{"formula": "a-Ga-Zn-O (cation ratio Ga:Zn = 1:1)", "case": "H atom (neighbours Zn at 1.62 Å (which has 3 O), Zn at 1.69 Å (3 O); nearest O at 2.52 and 2.60 Å) at interstitial H (charge -1; as H on metal; nearest metals Zn at 1.6 Å, Zn at 1.7 Å, Ga at 3.2 Å, Ga at 3.2 Å and Ga at 3.5 Å)", "xc": "r2SCAN", "remark": "such values missed their lab check, which had only other elements; a learned potential made the glass; usually not the lowest form at this charge; includes a lasting rearrangement of the glass", "C_Q (e²qQ/h) of ²H [MHz]": 0.087, "EFG asymmetry parameter η": 0.14}
{"formula": "wurtzite AlN", "case": "vanadium-for-aluminum substitution, net spin 0 μB at charge +2 and 1 μB at charge +1", "xc": "DD-r²SCAN", "remark": "such values missed their lab check", "luminescence band width at 0 K for capture of an electron by the defect with charge +2 [eV]": 0.66, "luminescence band width at 0 K for capture of a hole by the defect with charge +1 [eV]": 0.63}
{"formula": "V_O near the SiO2/4H-SiC interface, polar (0001) and (000-1) faces", "case": "3.5 Å into the amorphous SiO2 from interface 1, the Si face, (0001), of 4H-SiC against SiO2, total charge 0, reaction: Si-Si + a free H atom → Si• + H-Si, or a bridge of H", "xc": "r²SCAN + transition-state theory with a kT/h prefactor", "remark": "one path at one site in one model; the products have a lower arrangement; not checked against measurements", "base-10 logarithm of the reverse rate constant (s⁻¹) including zero-point energy at 125 °C": -10.7, "base-10 logarithm of the reverse rate constant (s⁻¹) including zero-point energy at 400 °C": -0.8}
{"formula": "RhSi (rhodium silicide)", "sg": "Pnma, No. 62", "case": "C_i diffusion", "xc": "RPBE on rescaled r²SCAN geometries", "remark": "not checked against measurements", "classical energy barrier to three-dimensional migration (no ZPE) [eV]": 1.12, "energy barrier to diffusion in 3D with zero-point vibrational energy from r2SCAN [eV]": 1.08}
{"formula": "adsorbate-free Cr2O3(01-12)", "case": "top Cr atom (originally bonded to 5 O) carrying 2 HCOO (the surface has 2 H on its O atoms), 1.32 nm² cell", "xc": "r²SCAN+rVV10", "remark": "a state may be metastable", "Bader net atomic charge (NAC) of Cr [e]": 1.84, "total Bader charge on the ligands [e]": -1.40, "displacement of the Cr atom toward the vacuum [Å]": 0.09, "shortest bond length between the Cr atom and the surface [Å]": 1.92, "number of bonds still linking the Cr atom to the surface": 4}
{"formula": "AlP (F-43m) with a substitutional tellurium concentration of 1.5×10²¹ cm⁻³ (6.25% of the phosphorus sublattice)", "case": "periodic array of neutral dopants, at the undoped r2SCAN lattice, no spin-orbit coupling", "xc": "LAK on r²SCAN geometries", "remark": "not checked against measurements", "M_rms·V_cell for dopant scattering of electrons (q = 1.15 Å⁻¹, states 0.00 eV from Ec) [eV Å³]": 92}
{"formula": "Ti(NH2OH)(H2O)5³⁺ (aq)", "case": "octahedral, doublet, ligand bound by 1 O on N, protonated at amine N; ligand, in any protonation state: hydroxylamine", "xc": "B3LYP-D4/C-PCM with 12 explicit outer waters", "mean bond length from Ti to the ligand's O on N [Å]": 1.974, "average Ti–Ow bond distance [Å]": 2.077, "number of solute–outer water hydrogen bonds with the solute as donor": 10, "total number of HBs accepted from the outer solvating waters": 2}
{"formula": "HfZrO4 (hafnium zirconium oxide)", "sg": "Pc, No. 7", "case": "Ti_Hf–F_O pair, polar orthorhombic phase, Hf and Zr in alternate (001) planes, charge -1, spin 1, on the O site with 2 Hf and 1 Zr at a mean 2.11 Å, about C1 symmetry, nucleus: F with 1 Ti at 2.19 Å, 1 Hf at 2.23 Å, 1 Zr at 2.24 Å and 1 O at 2.47 Å, part of the defect, 2.19 Å from the atom with the most spin", "xc": "PBEsol on HSE06 geometries", "remark": "in a test radical the isotropic part was over 25% off the all-electron value", "Fermi contact hyperfine constant for ¹⁹F [MHz]": -5.42, "¹⁹F dipolar hyperfine coupling T (A∥ = A_iso + 2T) [MHz]": -4.16}
{"formula": "bond cleavage in HCHO* to yield CH2* and O* on Mo(110) with an acetylacetonate adlayer of 2.3 ligands nm⁻²", "case": "1.75 nm² cell, acac: acetylacetonate", "xc": "rev-vdW-DF2", "remark": "not checked against measurements; the layer rearranges into a lower form than its reference; the layer has a lower arrangement that the search missed", "reaction energy with each species adsorbed separately [eV]": -1.66}
{"formula": "amorphous In-Ga-Zn oxide (In:Ga:Zn = 2:1:2)", "case": "O atom (bonded to 3 In and 1 Ga at 1.91 to 2.21 Å), defect-free, quenched sample 7", "xc": "r2SCAN", "remark": "such values missed their lab check; a learned potential made the glass", "¹⁷O C_Q [MHz]": 1.03, "EFG asymmetry parameter η": 0.72}
{"formula": "aqueous deprotonation reaction [Ru(C2H4NO2)2(H2O)2]⁺ → [Ru(C2H4NO2)2(OH)(H2O)] + H⁺", "case": "ligand, in any protonation state: glycinate", "xc": "ωB97M-V/SMD//B3LYP-D4 with no outer waters and a literature proton hydration energy", "remark": "this method missed its lab check; the method's mean absolute error on like measurements is 4.1 log units", "pKa value at 25 °C": 1.8, "standard free energy of reaction (ΔG°_r, 25 °C) [kJ/mol]": 10.1}
{"formula": "hydroxylated (-111) surface of monoclinic HfO2 with 2.3 terminal OH/nm² and 2.3 bridging OH/nm²", "case": "band of the bend of OH bonded to two Hf (the higher in wavenumber of 2 such; one mode per cell) at the reacting site before the step O-H* + Ru(EtCp)(dmpd) → O-Ru(EtCp)* + Hdmpd (dmpd = 2,4-dimethylpentadienyl), 1.3 nm² cell", "xc": "rev-vdW-DF2", "remark": "such values missed their lab check in r2SCAN+rVV10", "harmonic frequency [cm-1]": 1080}
{"formula": "zinc-blende GaP", "case": "Sb_Ga, net spin 0 μB at charge 0 and 1 μB at charge -1", "xc": "r2SCAN", "remark": "other motions may carry the capture; one charge would lose its carrier to a band; from an extrapolated curve; such barriers missed their lab check, and real ones can be far lower", "Marcus activation energy for hole capture by the defect in charge state -1 [eV]": 2.41}
{"formula": "wurtzite GaN", "case": "H_i–Ca_Ga pair, charge +1, spin 1/2, about C1 symmetry, nucleus: Ga with 4 N at 1.92 to 1.96 Å, 1.96 Å from the atom with the most spin", "xc": "PBEsol on HSE06 geometries", "nuclear quadrupole coupling constant (NQCC) of gallium-69 [MHz]": 11.8, "∫(ρ↑ − ρ↓) dV over the atom's Voronoi cell [electrons]": -0.001}
{"formula": "post-reaction complex of the gas-phase protolysis AlHCl2 + H2 → AlH2Cl + HCl", "case": "singlet", "xc": "ωB97X-D3(BJ)", "interatomic distance R(Al-Cl) for the bond cleaved during the reaction [Å]": 2.59, "MBO(Al–Cl) for the bond broken during the reaction": 0.33, "H···H separation for the bond broken by the reaction [Å]": 3.68, "Mayer index for the H–H bond that undergoes scission": 0.00, "Al–H distance (bond formed in the reaction) [Å]": 1.58, "MBO of the Al–H bond that forms in the reaction": 0.96}
{"formula": "SiO2-covered Si(111)", "case": "O atom (bonded to 1 H at 0.99 Å and 2 Si at 1.75 to 1.86 Å; bonded to the added H; 0.9 Å into the amorphous SiO2 from the interface) at interstitial H (charge +1; 1.4 Å into the amorphous SiO2 from the interface) in a stack", "xc": "r²SCAN ΔSCF on HSE06 geometries", "remark": "atoms' shifts narrowly missed their lab check; one small model of the interface", "O 1s binding energy shift with respect to the same atom without the defect [eV]": 3.22}
{"formula": "N-doped amorphous In-Ga-O (one N_O, In:Ga = 1:5)", "case": "mean over sites", "xc": "r2SCAN", "remark": "a learned potential made the glass; not checked against measurements, and a related check on crystals missed", "charge-state transition level (+/-) referenced to the VBM [eV]": 1.03}
{"formula": "non-crystalline In–Ga–Zn oxide with [In]:[Ga]:[Zn] = 5:1:6", "case": "O atom (bonded to 3 In and 1 Zn; 3.11 Å from the defect) at an O vacancy (charge +2; the missing O was bonded to 2 In and 2 Zn; nearest metals Zn at 2.1 Å, In at 2.2 Å, In at 2.3 Å, Zn at 2.4 Å and Zn at 3.2 Å)", "xc": "r2SCAN", "remark": "such values missed their lab check; a learned potential made the glass", "¹⁷O C_Q [MHz]": 1.94, "EFG asymmetry parameter η": 0.74}
{"formula": "low-density a-InGaZnO4 (ρ = 5.24 g/cm³)", "case": "O atom (of a hydroxyl; neighbours Ga at 1.94 Å (which has 5 O), In at 2.31 Å (6 O); H at 0.968 Å; 0.97 Å from the defect) at interstitial H (charge +1; as a hydroxyl; nearest metals Ga at 2.4 Å, Ga at 2.6 Å, In at 2.8 Å, In at 3.1 Å and Zn at 3.3 Å), 1 eV broadening, energy scale calibrated to ZnO's measured peak", "xc": "r²SCAN with half a core hole", "remark": "such values missed their lab check; a learned potential made the glass; includes a lasting rearrangement of the glass", "O K-edge absorption onset at a cross section of 0.25 Mb [eV]": 533.98, "centroid energy of the O K-edge absorption spectrum between 528 and 548 eV [eV]": 540.04, "energy position of peak 1 of 4 in the O K-edge X-ray absorption near-edge structure [eV]": 535.5, "absorption peak position E_peak at the O K edge (peak 2 of 4) [eV]": 537.8, "O K-edge photoabsorption peak location (no. 3 of 4) [eV]": 541.4, "energy of the 4th of 4 peaks in the oxygen K-edge X-ray absorption spectrum [eV]": 545.3}
{"formula": "reaction Ir(C2H4)2(Cp)* → Ir(C2H4)2* + (Cp)* on Ir(211) precovered with 1.6 (Cp) per nm²", "case": "1.82 nm² cell", "xc": "harmonic transition-state theory on optB88-vdW//rev-vdW-DF2", "remark": "the same calculation in rev-vdW-DF2 missed its lab check on clean surfaces' barriers; the barrier may be too high, as the path starts above the reactants' lowest state; the saddle has no imaginary mode on a rigid slab; may be too fast, as any rise to the separated fragments isn't counted", "log10 of the reactive sticking probability at 300 °C, assuming no blocking by the layer": 0.0}
{"formula": "freestanding Hf0.5Zr0.5O2 membrane with (010) faces and 6 cation layers, derived from the polar oIII polymorph (Pca2_1)", "case": "polar axis c, Hf and Zr in alternate planes, 2×1 cell, bare, doped with 2 Y for Hf and 1 O vacancy per 53 Å² cell, dopants in the second cation layer", "xc": "r²SCAN on r²SCAN+rVV10 geometries", "remark": "the same calculation in r2SCAN+rVV10 missed its lab check; includes a move of the O vacancy to the surface; includes a rearrangement of a face with the dopants in the middle", "yttrium segregation energy with respect to the slab center (negative values favor segregation) [eV per Y]": 0.111}
{"formula": "the reaction Ti(CH3)2Cp2* → Ti(CH3)2(Cp)* + (Cp)* on N/Ti-terminated TiN(100)", "xc": "harmonic transition-state theory on RPBE//rev-vdW-DF2", "remark": "DFT didn't follow the whole path", "log10 of the reverse rate constant in s⁻¹ at 300 °C, per site at unit coverages": -1.3, "common logarithm of the reaction probability per molecule striking the surface from the gas at 300 °C": -20.5}
{"formula": "a-In-Zn-O (cation ratio In:Zn = 5:1)", "case": "O atom (bonded to 4 In at 2.12 to 2.25 Å), defect-free, quenched sample 6", "xc": "r2SCAN", "remark": "such values missed their lab check; a learned potential made the glass; the sign means little, as η is near 1", "¹⁷O C_Q [MHz]": -1.29, "EFG asymmetry parameter η": 0.90}
{"formula": "4H-CSi", "case": "Si_C–Mg_Si pair, 4H polytype, charge +3, spin 1/2, on the quasi-cubic site of C and the quasi-cubic site of Si, about Cs symmetry", "xc": "DD-PBE0 on HSE06 geometries", "total spin-up minus spin-down population of the C atoms [electrons]": 0.28, "total spin-up minus spin-down population of the Mg atoms [electrons]": 0.13, "total spin-up minus spin-down population of the Si atoms [electrons]": 0.59}
{"formula": "Ta", "sg": "Im-3m, No. 229", "case": "Ar_i, most stable site, Ar next to 6 Ta, Ar taken from Ar gas", "xc": "PBEsol on rescaled r²SCAN geometries", "remark": "not checked against measurements", "solution energy without ZPE correction [eV]": 8.46, "heat of solution with the ZPE correction calculated in r2SCAN [eV]": 8.52}
{"formula": "bixbyite In2O3", "sg": "Ia-3, No. 206", "case": "Mg_In–Mg_In pair, charge 0, on the In site with 6 O at 2.13 to 2.23 Å", "xc": "r2SCAN", "net Bader charge of one indium atom located 3.0 Å from the centre of the defect [e]": 1.92, "net Bader charge of one oxygen atom located 3.1 Å from the centre of the defect [e]": -0.77, "net Bader charge of one oxygen atom located 3.5 Å from the centre of the defect [e]": -1.35, "net Bader charge of one oxygen atom located 3.8 Å from the centre of the defect [e]": -1.33, "net Bader charge of one indium atom located 4.3 Å from the centre of the defect [e]": 1.93, "net Bader charge of one indium atom located 4.4 Å from the centre of the defect [e]": 1.92}
{"formula": "ZnTe (zinc telluride)", "sg": "F-43m, No. 216", "case": "N_Te, in its lowest form at each charge", "xc": "HSE06", "remark": "not checked against measurements", "relaxation volume at charge -1, Fermi level at the top of the valence band [Å^3]": -50.0, "V_rel (q = -1, EF = CBM) [Å^3]": -67.5, "dE_f/dε_∥ ((001) biaxial strain, tension positive, charge state -1, EF = E_VBM) [meV/%]": 138, "linear coefficient of E_f(ε) for uniaxial stress in the [110] direction, ε > 0 in tension, charge state -1, εF at the VBM [meV/%]": 68}
{"formula": "non-crystalline In–Ga–Zn oxide with [In]:[Ga]:[Zn] = 10:1:1", "case": "O atom (bonded to 4 In; 3.31 Å from the defect) at an O vacancy (charge 0; the missing O was bonded to 3 In and 1 Ga; nearest metals Ga at 1.7 Å, In at 1.9 Å, In at 2.4 Å, In at 2.9 Å and In at 3.5 Å)", "xc": "r2SCAN", "remark": "not checked against measurements; a learned potential made the glass; with the core hole its sign may differ", "initial-state chemical shift of the O 1s binding energy from its mean in the defect-free film [eV]": 0.37, "initial-state contribution to the O 1s binding energy shift, referenced to the same atom with no defect present [eV]": 0.07}
{"formula": "metathesis reaction TiH3F + BH3 → TiH4 + BH2F in the gas phase", "xc": "ωB97M-V//ωB97X-D3(BJ)", "remark": "not checked against measurements", "enthalpy of reaction at 298 K [kJ/mol]": 93.4, "reaction free energy ΔG at 100 °C and 1 bar [kJ/mol]": 93.1, "reaction free energy ΔG at 200 °C and 1 bar [kJ/mol]": 93.1, "reaction free energy ΔG at 300 °C and 1 bar [kJ/mol]": 93.1, "reaction free energy ΔG at 400 °C and 1 bar [kJ/mol]": 93.1}
{"formula": "Ru/Si-terminated CsCl-type RuSi(110) precovered with 14.4 Si per nm², with SiH4 adsorbed", "case": "0.97 nm² cell", "xc": "RPBE//rev-vdW-DF2", "remark": "the same calculation in rev-vdW-DF2 missed its lab check on clean surfaces", "adsorption energy (negative values indicate binding) [eV]": 0.10}
{"formula": "α-cristobalite SiO2(101) surface with 4.9 single silanol groups per nm²", "case": "surface O atom (bonded to H and Si, and to Ta of the adsorbate; donating an H bond to O; 0.2 Å below the adsorbate-free surface's top heavy atom) beside intact adsorbed TaBr5, coverage 0.61 per nm²", "xc": "r²SCAN ΔSCF on r²SCAN+rVV10 geometries", "remark": "its lab check passed, but had no case like this", "O 1s binding energy (referenced to the vacuum level of the adsorbate-free surface, calibrated to one measured line) [eV]": 539.09, "XPS chemical shift of O 1s from the substrate component [eV]": 1.12, "initial-state contribution to the O 1s core-level shift relative to the substrate peak [eV]": 1.35, "final-state contribution to the O 1s core-level shift relative to the substrate peak [eV]": -0.23}
{"formula": "amorphous Ga-Zn oxide (Ga:Zn = 5:1)", "case": "Ga atom (bonded to 5 O; 3.47 Å from the defect) at an O vacancy with one H 2.0 Å away (charge -1; as H on metal; the missing O was bonded to 3 Ga; the metals nearest to the vacant site are Ga at 1.2 Å, Ga at 1.5 Å, Ga at 2.9 Å, Ga at 3.3 Å and Ga at 3.5 Å)", "xc": "HSE06 on r²SCAN geometries", "remark": "such values missed their lab check; a learned potential made the glass; metals trap two of the electrons; includes a lasting rearrangement of the glass", "⁷¹Ga quadrupole coupling constant (C_Q) [MHz]": 12.2}